When AgBr6Cs2Sc [Fm-3m, cubic] is calculated with r2SCAN+rVV10, the mean atomic volume is 32.5 Å^3/atom.
We ran PBE on Li6PtS2 [Immm, orthorhombic] and found that its mean atomic volume is 16.2 Å^3/atom.